{"formula": "reaction Ru(dmpd)* → Ru(CH3C(CH2)CC(CH2)CH3)* + H* on Ru(10-11)", "case": "dmpd: 2,4-dimethylpentadienyl", "xc": "optB88-vdW//rev-vdW-DF2", "remark": "this method puts whole depositions too far uphill", "reaction energy with each species adsorbed separately [eV]": -0.03}